Compound  Symmetry  System  Theory  Remark  Result
amorphous SiO2 with a surface OH density of 4.1 nm⁻²  -  band of the symmetric C-H stretch of CH3 bonded to C (one mode per cell) at the reacting site after the step O-H* + O-Si(nPr)Cl2* → (O)2Si(nPr)Cl* + HCl (earlier: Si(nPr)Cl3 binds at O-H and loses Cl as HCl), in-plane cell area of 1.5 nm²  rev-vdW-DF2  not checked against measurements; one small patch, and a learned potential made the glass; the product may have lower forms  IR band intensity per simulation cell (electric field along the surface normal) 8.9 km/mol
substitutional N on the O site in amorphous Ga-Zn-O (Ga:Zn = 2:1)  -  average over 6 substitutional sites, each replaced O with 3 neighbouring Ga atoms  HSE  a learned potential made the glass; not checked against measurements, and a related check on crystals missed; a single hole may be bound too weakly  E_CBM - E(1+/0) 1.52 eV; E_CBM - E(0/1-) 1.55 eV; E(1+/0) - E_VBM 1.51 eV; E(0/1-) - E_VBM 1.48 eV
the reaction RhCl(CO)2* + B* → Rh(CO)2* + BCl* on Rh(211) precovered with 10.3 B per nm²  -  1.07 nm² cell  harmonic transition-state theory on optB88-vdW//rev-vdW-DF2  the same calculation in rev-vdW-DF2 missed its lab check on clean surfaces' barriers; it may split as it lands; the surface itself rearranges; may be too fast, as any rise to the separated fragments isn't counted  log10 of the forward rate constant in s⁻¹ at 200 °C, per site at unit coverages 3.9; log10 of the forward rate constant in s⁻¹ at 300 °C, per site at unit coverages 5.5; log10 of the forward rate constant in s⁻¹ at 400 °C, per site at unit coverages 6.7
MgZn7Se8  F-43m  Ga on Zn's site, an ordered alloy, on the 24g site with 4 Se neighbours at a mean 2.46 Å  r²SCAN with HSE06 band edges  a further charge may be stable; this method missed its lab check  highest stable charge q 1 e; lowest stable defect charge state 0.00 e
cation-codoped polar orthorhombic HfO2 containing Sr (3.12% of cation sites) and Mo (3.12% of cation sites)  -  fully relaxed (zero stress), one Hf30SrMoO64 SQS realization, single ferroelectric domain, Voigt axes 1 ∥ long lattice vector and 3 ∥ P counted from fluorite  r²SCAN+rVV10  not checked against measurements  elastic tensor component C44 92 GPa; elastic tensor component C55 90 GPa; elastic tensor component C66 131 GPa
ZnInGaO4  #160  Pb dopant on a Ga site (PbGa), ordered model, q = +1, n_def = 1×10²⁰ cm⁻³, without phonon-carrier scattering  PBEsol (partly with r²SCAN force constants) + T-matrix and Boltzmann transport  the same calculation in r2SCAN missed its lab check on dopants that give free carriers; the defect's scattering is probably a little low; the real, disordered material conducts heat much less well  κ_L (⊥ c, 300 K) 19.0 W/m-K; κ_L ∥ c at 300 K 13.9 W/m-K
tetragonal SrTiO3(001) with SrO termination, initially bare, after uptake of 9.9 HBr/nm²  -  reaction HBr(g) → HBr(surface, split or whole), surface area of 1.21 nm² per cell  RPA@PBEsol//r²SCAN+rVV10  not checked against measurements; a lower structure may exist; a rebuilt layer, which a real surface needn't reach  mean energy change of the reaction on going from zero to this coverage -1.70 eV
amorphous In-Ga oxide (In:Ga = 2:1)  -  O atom (bonded to 1 In and 2 Ga at 1.88 to 2.11 Å), defect-free, quenched sample 3  LAK on r²SCAN geometries  such values missed their lab check; a learned potential made the glass  ¹⁷O quadrupolar coupling constant C_Q 4.28 MHz
O interstitial near the amorphous La2O3/amorphous SiO2 interface  -  2.0 Å into the amorphous SiO2 from interface 1, bonded to 1 La + 1 O + 1 Si at charge 0, bonded to 2 Si at charge -2  TASK  one site in one model; includes a wider rearrangement of the stack; the defect moves or rebonds away from this site; not converged with the cell's size; its depth differs with its charge; the same calculation in HSE06 missed its lab check  effective correlation energy U_eff at charge state -1 -2.16 eV
TaN  #187  interstitial Rh atom (Rh(i))  r²SCAN  not checked against measurements  heat of solution of Rh from bulk rhodium 11.14 eV
monoclinic HfO2  -  Sc–Sc complex (ScHf–ScHf), charge -1, spin 1/2, about C1 symmetry, nucleus: O with 3 Hf at 2.04 to 2.18 Å, 2.71 Å from the atom with the most spin  HSE  this charge is never the stable one  ¹⁷O A-tensor eigenvalue of smallest magnitude -2.15 MHz; intermediate-magnitude principal value of the ¹⁷O hyperfine tensor -2.56 MHz; largest-magnitude principal value of the ¹⁷O hyperfine tensor -27.6 MHz; core-polarisation term of the isotropic ¹⁷O HFCC 6.97 MHz
rutile GeO2  P42/mnm  F on O's site next to N on O's site, charge +1, spin 1/2, about C2v symmetry, nucleus: F with 3 Ge at 2.01 to 2.07 Å, part of the defect, 2.46 Å from the atom with the most spin  DD-PBE0 on HSE06 geometries  -  isotropic part of the fluorine-19 hyperfine coupling -32.9 MHz; ¹⁹F dipolar hyperfine coupling T (A∥ = A_iso + 2T) 3.38 MHz; spin density integrated over the atom's Voronoi cell -0.002 electrons
bixbyite Y2O3  -  vacancy–Si complex (VO–SiY), charge 0, spin 1/2, on the Y site with 6 O at a mean 2.28 Å, about C1 symmetry, nucleus: Si with 2 O at 1.68 to 1.69 Å, part of the defect and with the most spin  HSE  this charge is never the stable one; the isotropic part lacks core polarization  A_iso(²⁹Si) 29.1 MHz; ²⁹Si anisotropic hyperfine parameter b (with A∥ = a + 2b) -47.2 MHz
amorphous In-Zn-O with In:Zn = 1:5  -  interstitial H (charge -1)  r²SCAN  not checked against measurements; a learned potential made the glass; without the cell's charged background, about 0.2 eV higher per unit of positive charge; with the core hole its sign may differ; some sites aren't minima in HSE06; some sites include a lasting rearrangement of the glass; most sites probably have a lower form  defect-induced change in the average initial-state 1s binding energy of the same oxygen atoms within 4 Å of the defect (mean across 24 sites) -0.08 eV; defect-induced change in the average initial-state 1s binding energy of the same oxygen atoms within 4 Å of the defect (minimum across 24 sites) -0.24 eV; initial-state O 1s binding energy shift (averaged over O atoms within 4 Å of the defect, relative to the same atoms in the defect-free structure, maximum of 24 sites) 0.18 eV
bixbyite In2O3  -  Br dopant on an O site (BrO), charge +2, spin 1/2, about C1 symmetry, nucleus: In with 6 O at 2.08 to 2.30 Å, 2.3 Å from the atom with the most spin  HSE  the isotropic part lacks core polarization  smallest-magnitude principal component of the indium-115 hyperfine interaction -204 MHz; intermediate-magnitude principal value of the ¹¹⁵In hyperfine tensor -223 MHz; largest-magnitude principal value of the ¹¹⁵In hyperfine tensor -223 MHz
HCOOH(a) → HCO(a) + OH(a) on Mo(110) precovered with 4.5 × 10¹⁴ N(CH3)2/cm²  -  in-plane cell area 1.12 nm²  harmonic transition-state theory on RPBE//rev-vdW-DF2  the layer rearranges into a higher form than its reference, and a lower one may exist; the reactant is unbound in this method, so this means little  log10(k_f/s⁻¹) at 200 °C 5.6; log10(k_f/s⁻¹) at 300 °C 6.9; log10(k_f/s⁻¹) at 400 °C 7.7
diamond cubic Si  -  Cu–Ge complex (Cu(i)–Ge(Si)), charge 0, spin 1/2, about C2v symmetry, nucleus: Si with 4 Si at 2.35 to 2.36 Å, 4.8 Å from the atom with the most spin, mean of 2 alike  r²SCAN on HSE06 geometries  probably depends on the cell's size; the isotropic part lacks core polarization  A_iso(²⁹Si) -57.6 MHz; ²⁹Si anisotropic hyperfine parameter b (with A∥ = a + 2b) -1.87 MHz
w-AlN  -  vacancy–Si complex (VN–SiAl), charge -1, spin 1/2, about Cs symmetry, nucleus: Al with 4 N at 1.89 to 1.91 Å, 3.33 Å from the atom with the most spin, mean of 2 alike  HSE  the isotropic part lacks core polarization  isotropic ²⁷Al HFCC 17.7 MHz; ²⁷Al dipolar hyperfine coupling b (A_∥ = a_iso + 2b) 1.11 MHz
bimolecular gas-phase abstraction step O + Si(CH3)4 → Si(CH2)(CH3)3 + OH  -  -  ωB97X-D3(BJ)  -  r(C–H) of the reacting bond in the first reactant 1.10 Å; Mayer bond order of the first reactant's reacting carbon–hydrogen bond 0.93; q(C) at the reaction center of reactant 1 (Hirshfeld) -0.24 e
the gas-phase ion-pair formation e⁻ + ZrH(iPr)3 → Zr(iPr)3⁺ (rearranged) + H⁻ + e⁻  -  -  PBE0-D3(BJ)//ωB97X-D3(BJ)  not checked against measurements  thermodynamic threshold energy at 0 K 7.27 eV
HfF4(-111) surface  -  reaction Hf* + 4 F* + 2 C2H6(g) → Hf vacancy + HfF2(C2H5)2(g) + 2 HF(g) at a top Hf atom (originally bonded to 6 F), surface area of 1.78 nm² per cell  r²SCAN+rVV10  this method missed its lab check on which materials etch  net reaction energy per atom removed 7.81 eV
4H polytype of SiC (P6₃mc) in which boron occupies 1.56% of the carbon sites (7.6×10²⁰ dopants per cm³)  -  periodic neutral impurity centers of 3m symmetry, pseudo-cubic site with a first shell of 4 Si, pristine r2SCAN lattice vectors, non-SOC calculation  HSE06 on r²SCAN geometries  not checked against measurements; another form is close in energy, and other methods may prefer it; unreliable, as the coarse k-mesh may polarize the carriers falsely; its carriers are neither clearly free nor bound  minority-minus-majority spin splitting of the conduction band minimum (CBM) 0.006 eV
amorphous Ga-Zn oxide (Ga:Zn = 1:2)  -  O atom (bonded to 1 Ga and 2 Zn; 2.72 Å from the defect) at an O vacancy (charge 0; the missing O was bonded to 3 Ga and 1 Zn; nearest metals Ga at 1.6 Å, Ga at 1.7 Å, Ga at 2.1 Å, Zn at 2.4 Å and Ga at 3.1 Å)  HSE06 on r²SCAN geometries  such values missed their lab check; a learned potential made the glass  ¹⁷O quadrupolar coupling constant C_Q 4.27 MHz
H2PO4⁻-induced rupture of the Si–O linkage of SiF3-OH in aqueous medium  -  3 extra explicit H2O, [etchant] = 1 M, associative pathway  LC-ωPBE-D3(BJ)/SMD//B3LYP-D4  this method missed its lab check  ΔG‡ at 25 °C (maximum rise in G from the reactants or any prior minimum) 48.3 kJ mol⁻¹; log10 of the Eyring rate constant per bond (s⁻¹) at 25 °C and 1 M etchant 4.3
monoclinic ZrO2  #14  Sc–Cl complex (ScZr–ClO), charge -1, spin 1/2, on the O site with 3 Zr at a mean 2.09 Å, about C1 symmetry, nucleus: Zr with 6 O at 2.11 to 2.28 Å and 1 Cl at 2.44 Å, with the most spin  DD-PBE0 on HSE06 geometries  -  spin density integrated over the atom's Voronoi cell 0.366 electrons
the gas-phase protolysis NiCl2 + HN(CH3)2 → Ni(N(CH3)2)Cl + HCl  -  -  ωB97M-V//ωB97X-D3(BJ)  this method missed its lab check on transition metals' reaction enthalpies  Δ_rH(298 K) 60.0 kJ mol⁻¹; Δ_rG(100 °C, 1 bar) 61.1 kJ mol⁻¹; Δ_rG(200 °C, 1 bar) 61.3 kJ mol⁻¹; Δ_rG(300 °C, 1 bar) 61.3 kJ mol⁻¹; Δ_rG(400 °C, 1 bar) 61.2 kJ mol⁻¹
polar orthorhombic (Pca21) ZrO2 with Ga on 6.25% of the cation sites and compensating vacancies on 1.56% of the O sites  -  (111) film at +2% biaxial strain, one quasi-random Zr30Ga2O63 cell, uniform polarization reversal with oxygen crossing the cation planes, through Pbcm  r²SCAN+rVV10  -  transition-state cell volume normalized per cation site 34.10 Å³; computed electronic band gap (at the transition state) 3.9 eV
otherwise bare GaN(10-10)  -  reaction Cl* + H* → HCl(g) (recombinative desorption) at two top atoms that face each other across a trough (Ga-Cl and N-H), A = 1.32 nm² per surface cell  RPBE//r²SCAN+rVV10  r2SCAN+rVV10 missed its lab check on barriers; no saddle was found  activation barrier 2.23 eV
Ti2N  #136  anti-rutile-type structure, in tension along [100], other stresses relaxed  GGA-PBEsol  -  Cauchy stress at 15% tensile strain 25.0 GPa; Cauchy stress at 17.5% tensile strain 27.3 GPa; Cauchy stress at 20% tensile strain 28.9 GPa; Cauchy stress at 22.5% tensile strain 30.1 GPa; Cauchy stress at 25% tensile strain 30.5 GPa; Cauchy stress at 27.5% tensile strain 30.8 GPa
gas-phase dissociation SiMe3(OiPr) → SiMe3 + OiPr  -  -  CCSD(T)//ωB97X-D3(BJ)  not checked against measurements  bond dissociation energy D_0 5.20 eV
2D α-In2Se3-like GaInSSe2 with the bottom-to-top atomic sequence Se-Ga-S-In-Se  -  polar form: 4-fold metal down, uniform switching, fixed cell, starting 4-fold down and 6-fold up, s = path length over all atoms  r²SCAN+rVV10  not checked against measurements  electrostatic potential difference at s = 2.22 Å (top vacuum minus bottom vacuum) -0.31 V; electrostatic potential difference at s = 2.56 Å (top vacuum minus bottom vacuum) 0.08 V; electrostatic potential difference at s = 2.89 Å (top vacuum minus bottom vacuum) 0.46 V; electrostatic potential difference at s = 3.23 Å (top vacuum minus bottom vacuum) 0.82 V; electrostatic potential difference at s = 3.56 Å (top vacuum minus bottom vacuum) 1.07 V; electrostatic potential difference at s = 3.89 Å (top vacuum minus bottom vacuum) 1.20 V
monoclinic ZrO2(010) between TiN(001) electrodes with 5.5 more O per nm²  -  added C atom (bonded to 5 Ti at 2.08 to 2.17 Å; in the electrode's outer plane) at C on N's site (in the electrode's outer plane) in a stack  PBEsol ΔSCF on r²SCAN geometries  atoms' shifts narrowly missed their lab check; one small model of the interface; the oxide's binding energies are probably too high  C 1s XPS peak position in binding energy (E_F = 0, calibrated to one measured peak) 282.16 eV